Simulation summary

| Formula | Space group | Case | Method | Result |
|---|---|---|---|---|
| Hg3(BO3)2 (mercury(II) orthoborate) | R-3c, no. 167 | - | r2SCAN+rVV10 | F_vib(50 K) 84 meV per atom; F_vib(100 K) 81 meV per atom; F_vib(200 K) 67 meV per atom; F_vib(298 K) 46 meV per atom; F_vib(600 K) -51 meV per atom; F_vib(1000 K) -230 meV per atom |
| BaNbVO6 | P3 | - | DFT (r2SCAN) | frequency ω of the strongest infrared-active mode 601 cm-1; intensity of the strongest infrared line 5213 km/mol; combined IR intensity of all vibrational modes 10518 km/mol; maximum polar LO phonon wavenumber 836 cm-1 |
| YInTeS | R3m | - | r2SCAN and r2SCAN+rVV10 | high-frequency relative permittivity 9.31; ionic permittivity 12.4; optical refractive index 3.05; birefringence Δn 0.222; sub-bandgap reflectance 0.256; electronic contribution to the polarizability 20.9 Å³ per formula unit |
| K2Pb2O3 | I213 | holes | HSE06 + SOC | thermopower at 600 K for a doping level of 1e+18 cm⁻³ 432 uV/K; thermopower at 600 K for a doping level of 1e+19 cm⁻³ 240 uV/K; thermopower at 600 K for a doping level of 1e+20 cm⁻³ 89 uV/K |